Simulation summary

InGa2AlO6 (R3) / RPBE / calculated widest band gap in the vicinity of the Fermi level: 2.779 eV / calculated energy separation between the highest filled and lowest empty states: 2.779 eV
wurtzite magnesium oxide, (10-10) surface, t_film = 5.7 Å / LAK / CBM depth below vacuum: 2.52 eV; vs experiment: MgO (rocksalt, Fm-3m): electron affinity 0.85 eV (300 K)
CdZn2S2Se (I-4m2), (100) surface, 7.9 Å film / DFT-LDA / calculated minimum direct band gap: 1.708 eV
C11b tungsten disilicide / rev-vdW-DF2 (remark: doubtful: it includes the strain energy of another functional's geometry) / formation energy: -0.22 eV per atom; vs experiment: formation enthalpy -92 kJ/mol (MoSi2-type, C11b, 298 K)
3C-SiC (F-43m), P substituting for Si, 1 in 27 / DFT (PBEsol) / ΔE_sub: 1.16 eV
KI (Pm-3m), (110) surface, 12.3 Å film / r2SCAN meta-GGA / CBM depth below vacuum: 1.53 eV; vs experiment: KI (Fm-3m): electron affinity 1.2 eV
PbSe2Sn (P4/mmm) / DFT (PBE) / mean atomic volume: 29.0 Å3/atom
Al3As2Sb (P3m1), Ge-on-Sb substitution, 1 in every 4 substituted / RPBE (remark: doubtful: it includes the strain energy of another functional's geometry) / ΔE_sub: 0.70 eV